## tetragonal AuGaTe₂ (No. 122)
HSE06 with spin-orbit coupling results
Rashba coefficient of the conduction edge in HSE06: 1.69 eV Å
share of the conduction edge's spins on one axis in HSE06: 50 %
overall share of the conduction edge's spins on one axis in HSE06: 50 %
valley splitting of the valence edge in HSE06: 0.000 meV
excess of the least direct gap over the band gap with spin-orbit coupling in HSE06: 0.00 eV